DFT results

At the EAM (force field) level, hcp Nb (space group P63/mmc) shows a ΔE vs. FCC of 0.00 meV atom⁻¹.
According to GFN1-xTB (tight binding), bcc platinum has a ΔE vs. FCC of 2.76 meV atom⁻¹.
At the MEAM (force field) level, hcp manganese metal shows a ΔE vs. FCC of -7.62 meV atom⁻¹.
At the DFT (LDA) level, beta-titanium (remark: doubtful: it includes the strain energy of another functional's geometry) shows a ΔE vs. FCC of 40.91 meV atom⁻¹.
According to PET-OMat-S (machine-learned potential), hcp metallic lead (space group P6_3/mmc, #194) has a ΔE vs. FCC of 8.99 meV atom⁻¹.
At the PET-MAD-S 1.6 (machine-learned potential) level, hexagonal close-packed metallic lithium shows a ΔE vs. FCC of 6.71 meV atom⁻¹.
At the DFT (LDA) level, hcp nickel (remark: doubtful: it includes the strain energy of another functional's geometry) shows a ΔE vs. FCC of 27.42 meV atom⁻¹.
According to MEAM (force field), body-centered cubic palladium has a ΔE vs. FCC of 169.5 meV atom⁻¹.
At the DFT-r2SCAN level, elemental silver (Ag) (space group Cmcm, #63) (remark: doubtful: it includes the strain energy of another functional's geometry) shows a ΔE vs. FCC of 102.4 meV atom⁻¹.